| Compound | Symmetry | Method | CBM effective mass [m_0] |
|---|---|---|---|
| Mg3HgBr8 | R-3m | r2SCAN+rVV10 | 0.38 |
| FeV2Se4 | Cm | DFT-r2SCAN | 1.90 |
| KZnAsCl6 | P312 | r2SCAN+rVV10 | 1.50 |
| PuO2(IO3)2 | P21/c | r2SCAN+rVV10 | 25.00 |